formula, space group, theory, bulk modulus B_0 [GPa]
NiRuGa2, "P4/mmm, no. 123", r2SCAN, 203
In2GaAlP4, "I-4, no. 82", r²SCAN+rVV10, 80
La16TbIr15O48, "P-1, no. 2", r2SCAN, 197
TiV9O25, P1, r²SCAN+U, 29
Ni3Os2Al6, "Immm, no. 71", r2SCAN, 173
ordered Mg0.8Zn0.2S, "P2/m, no. 10", r²SCAN+rVV10, 76
La3YTe6, "R3, no. 146", r²SCAN+rVV10, 44
KLaTe2, R-3m, r²SCAN+rVV10, 29
RbAl7O2N6, "Pnma, no. 62", r²SCAN+rVV10, 137
Ni4B2P, "Pnma, no. 62", LDA, 257
ordered In0.8Al0.2N, "C222_1, no. 20", r2SCAN, 152
Ta5Re2Pd, "P4/mmm, no. 123", r2SCAN, 250